anosovite-type tritantalum pentanitride, point defect Au_Ta, 8f site, 6-fold N coordination, ⟨d⟩ = 2.09 Å by r2SCAN -> distance from the Au atom to its nearest neighbour, N (charge -2) 2.00 Å, displacement of the Au atom from the lattice site (charge -2) 0.62 Å, distance from the Au atom to its nearest neighbour, N (charge -4) 1.99 Å, displacement of the Au atom from the lattice site (charge -4) 1.21 Å